## Cr5Rh6As in Immm
DFT-r2SCAN results
number of 4p electrons per arsenic atom in filled states: 3.4
occupied As 4p band center relative to the Fermi level: -5.41 eV

## monoclinic RbKVSeS2 in #12
r²SCAN+rVV10 results
EFG tensor eigenvalue V_zz for Se: -3.70 ×10²¹ V/m²
asymmetry parameter of the electric field gradient at Se: 0.31